First-principles data

HSE predicts that NaCaBeSi<sub>2</sub>O<sub>6</sub>F (#19) has a calculated least direct gap of 7.40 eV.
r2SCAN+rVV10 predicts that RhTh<sub>3</sub>Te<sub>2</sub> (#123) has a volume of 26 Å³/atom.
r2SCAN+U predicts that MgMn<sub>2</sub>(PO<sub>4</sub>)<sub>2</sub> (#14) has a formation energy of -2.6 eV/atom.
r²SCAN gives Sc5As2 (C2/c) (remark: the magnetic order is undecided) a net magnetic moment of 0.2 μB/atom.
Boltzmann equation in r2SCAN+rVV10 gives Ca<sub>2</sub>V<sub>2</sub>O<sub>7</sub> (#2) a share of the lattice thermal conductivity that is tunnelling between modes at 300 K by the Boltzmann equation in r2SCAN of 25.23 %, a ratio of the best direction's lattice thermal conductivity to the worst's at 300 K by the Boltzmann equation in r2SCAN of 1.58, a lattice thermal conductivity in r2SCAN with dispersion forces at 300 K in the worst direction of 1.87 W/(m K), a mean width of the phonons, as a share of their frequency, at 300 K by the Boltzmann equation in r2SCAN of 3.42 % and a mean lattice thermal conductivity at 300 K by the Boltzmann equation in r2SCAN of 2.32 W/(m K).
HSE predicts that Mg<sub>2</sub>ZnO<sub>3</sub> (#36) has a calculated least direct gap of 4.30 eV.
r²SCAN gives BaMg<sub>5</sub>Al<sub>2</sub> (#71) a density of 2.47 g/cm³, an energy above competing phases of 20 meV/atom and a states at Fermi level of 0.39 per eV per atom.
r²SCAN gives Sr<sub>3</sub>V<sub>3</sub>Sb<sub>2</sub>O<sub>14</sub> (#2) a bulk modulus of 45 GPa.
r²SCAN predicts that Pd3PtAl3Si (R3) has a formation energy of -0.9 eV/atom.
r2SCAN+rVV10, harmonic predicts that Sc3Ag4Zn2 (Cccm) has a lowest phonon among the waves that double the cell (negative if imaginary) by r2SCAN of 26 cm⁻¹, a highest phonon at Γ without the LO shift by r2SCAN of 267 cm⁻¹, a lowest optical phonon at Γ (negative if imaginary) by r2SCAN of 56 cm⁻¹, a mean phonon frequency by r2SCAN of 136 cm⁻¹, a zero-point energy by r2SCAN of 25.2 meV per atom and a ratio of the lowest phonon gap's upper edge to its lower (1 if there is no gap) by r2SCAN of 1.
r2SCAN+U gives Ruddlesden–Popper Na<sub>2</sub>Gd<sub>2</sub>Ti<sub>3</sub>O<sub>10</sub> a largest atomic moment of 6.91 μB, a magnetisation of 0.00 T and a lead of parallel spins over the best other order of -1 meV per magnetic atom.
r2SCAN+U with the gap of HSE06, with independent particles gives kagome-staircase Mn<sub>3</sub>V<sub>2</sub>O<sub>8</sub> a film's extinction coefficient k at 365 nm of 0.41 and a film's refractive index n at 365 nm of 2.93.
r2SCANh gives TmCuSe<sub>2</sub> (#156) (remark: without LO-TO splitting) a highest zone-center phonon frequency of 215 cm-1.
Boltzmann equation in r2SCAN, with S's mass set to 74.9 predicts that ZnGaAsS (#160) (temperature: 300, mass of: S, mass: 74.9) has a share of the lattice thermal conductivity that is tunnelling between modes at 300 K by the Boltzmann equation in r2SCAN, with one element's mass changed of 0.50 %, a share of the heat-carrying phonons' scattering that is by four-phonon collisions at 300 K by the Boltzmann equation in r2SCAN, with one element's mass changed of 9.5 %, a free path beyond which half of the heat is carried at 300 K by the Boltzmann equation in r2SCAN, with one element's mass changed of 106.8 nm, a lattice thermal conductivity along a at 300 K by the Boltzmann equation in r2SCAN, with one element's mass changed of 16.91 W/(m K), a lattice thermal conductivity along b at 300 K by the Boltzmann equation in r2SCAN, with one element's mass changed of 16.91 W/(m K) and a lattice thermal conductivity along c at 300 K by the Boltzmann equation in r2SCAN, with one element's mass changed of 16.22 W/(m K).
r²SCAN predicts that the (11-1) AsIO<sub>5</sub> surface (#15) (remark: may be polar) has a surface energy of 0.2 J/m2.
G0W0@r2SCAN gives Zn(N<sub>3</sub>)<sub>2</sub> (#5) a calculated excess of the least direct gap over the band gap by G0W0, before the exciton of 0.00 eV.
r²SCAN gives the (10-17) Y<sub>2</sub>N surface (#166) a surface energy of 1.1 J/m2.
DD-r2SCANH with spin-orbit coupling gives HgBeSe<sub>2</sub> (#122) an excess of the least direct gap over the band gap by DD-r2SCANH of 0.00 eV.
r²SCAN predicts that Fe<sub>3</sub>Pb (#59) has a net magnetic moment of 2.1 μB/atom.
r2SCAN with independent particles and HSE06's gap predicts that KYW<sub>2</sub>O<sub>8</sub> (#12) has a Abbe number of 31.8, a spread of the onset of absorption between polarisations of 0.12 eV, an electronic permittivity by independent particles of 4.12, a limiting solar efficiency of a film 500 nm thick of 0.0 % and an absorption coefficient at 589 nm of 0.00 per μm.
AMSET, without screening, in r2SCAN with spin-orbit coupling predicts that Tl<sub>2</sub>CdSnTe<sub>4</sub> (#121) (temperature: 900, carriers: electrons, doping: 19) has a mobility of electrons at 900 K by AMSET of 17 cm²/(V s), a Seebeck coefficient with 10¹⁹ electrons per cm³ at 900 K by AMSET of -403 μV/K and a peak power factor with electrons at 900 K by AMSET of 11.9 μW/(cm K²).
r²SCAN gives Sr<sub>3</sub>Rh<sub>2</sub> (#148) a formation energy of -0.2 eV/atom.
r2SCAN, from the optical spectrum predicts that NaLi6Cu6 (Immm) has a plasma energy of the free electrons of 5.78 eV.
Measurements on CaTiO3 (Pnma) find a thermal conductivity of 0.0439 W/(cm K), or 4.39 W/(m K) (335.2 K). GGA-PBEsol predicts that orthorhombic CaTiO<sub>3</sub> (#62) (temperature: 300) has a lattice thermal conductivity along c at 300 K by the Boltzmann equation in PBEsol of 3.18 W/(m K).